{"formula": "orthorhombic Ge5Si2", "sg": "#74", "case": "V_Si^0, 28-atom cell, Si-rich", "xc": "PET-MAD-S 1.6 (machine-learned potential)", "remark": "doubtful: a label or description may not fit the structure that was computed", "formation energy E_f [eV]": 2.56}
{"formula": "tetragonal Sr2Cu3ZnSn4", "sg": "#115", "case": "Zn_Sn^0 (site 3 of 3), 30-atom cell, from the pure elements", "xc": "DFT (r2SCAN)", "remark": "doubtful", "formation energy E_f [eV]": 0.72}
{"formula": "monoclinic FeTa2S6", "sg": "#12", "case": "V_S^0 (site 2 of 3), 27-atom cell, from the pure elements", "xc": "DFT (LDA)", "remark": "doubtful: it includes the strain energy of another functional's geometry", "formation energy E_f [eV]": 3.03}
{"formula": "tetragonal MoCuAl2", "sg": "#123", "case": "V_Mo^0, 32-atom cell, from the pure elements", "xc": "hybrid DFT (HSE06)", "remark": "doubtful: it includes the strain energy of another functional's geometry", "formation energy E_f [eV]": 0.45}
{"formula": "trigonal Bi4Sb2Se3Te6", "sg": "#156", "case": "V_Bi^0 (site 2 of 4), 45-atom cell, from the pure elements", "xc": "MACE-MPA-0+D3(BJ) (machine-learned potential)", "formation energy E_f [eV]": 2.15}
{"formula": "GaSe", "case": "neutral Ga vacancy in a sheet, 36-atom cell, Ga-rich", "xc": "DFT-PBEsol", "formation energy E_f [eV]": 2.76}
{"formula": "tetragonal YbRu2Si2", "sg": "#139", "case": "V_Si^0, 25-atom cell, from the pure elements", "xc": "BEEF-vdW", "formation energy E_f [eV]": 4.32}
{"formula": "tetragonal InGa2AlP4", "sg": "#82", "case": "In_Ga^0 (site 1 of 2), 40-atom cell, from the pure elements", "xc": "DFT-PBEsol", "formation energy E_f [eV]": 0.56}
{"formula": "rhombohedral Ti3Pd2Al2", "sg": "#166", "case": "V_Ti^0 (next to 6 Al, 6 Pd and 2 Ti), 28-atom cell, from the pure elements", "xc": "r²SCAN+D3(BJ)-ATM", "remark": "doubtful: it includes the strain energy of another functional's geometry", "formation energy E_f [eV]": 1.71}
{"formula": "tetragonal V4W3Mn", "sg": "#123", "case": "neutral vanadium antisite on the manganese site, 32-atom cell, from the pure elements", "xc": "hybrid DFT (HSE06)", "remark": "doubtful: it includes the strain energy of another functional's geometry", "formation energy E_f [eV]": -1.19}
{"formula": "Ca2AgIn5", "sg": "I4/mmm", "case": "neutral H interstitial, 32-atom cell, from the pure elements", "xc": "rev-vdW-DF2", "remark": "doubtful: it includes the strain energy of another functional's geometry", "formation energy E_f [eV]": 0.56}
{"formula": "Ta5Ru6Pt", "sg": "C2/m", "case": "neutral Ta vacancy (site 2 of 3), 24-atom cell, from the pure elements", "xc": "DFT (r2SCAN)", "formation energy E_f [eV]": 3.23}